Computed values

DFT-r2SCAN run on Cu4MoPd5 [P4/mmm] finished: field gradient Vzz (Mo) = 0.48 ×10²¹ V/m², field gradient's asymmetry (Mo) = 0.00, quadrupole coupling size (Mo) = 0.256 MHz, highest NQR line (Mo) = 0.077 MHz
r2SCAN shifted to the HSE06 gap run on La2NaO6Ta [P21/c] finished: refractive index at 589 nm (at 15° from c) = 2.00, refractive index at 589 nm (along b) = 2.04, refractive index at 589 nm (at 20° from a) = 2.05